Calculated properties

| compound | system | theory | result |
|---|---|---|---|
| [VOF3(H2O)2](aq) | distorted octahedral, singlet | ωB97M-V/SMD//B3LYP-D4 with no outer waters | minimum vanadium–fluorine Wiberg bond index 0.70; largest Wiberg index of any bond between vanadium and fluorine 0.75; WBI(V–O_oxo) 2.14; lowest V–H2O bond order (Wiberg) 0.14; largest V–O(water) Wiberg bond index 0.29 |
| monocation [VOF2(HF)2(H2O)]⁺ in water solution | distorted octahedral, singlet | ωB97M-V/SMD//B3LYP-D4 with no outer waters | minimum vanadium–fluorine Wiberg bond index 0.83; largest Wiberg index of any bond between vanadium and fluorine 0.88; lowest Wiberg bond order from V to HF 0.09; highest Wiberg bond order from V to HF 0.17; WBI(V–O_oxo) 2.27; Wiberg index of the vanadium–water bond 0.46 |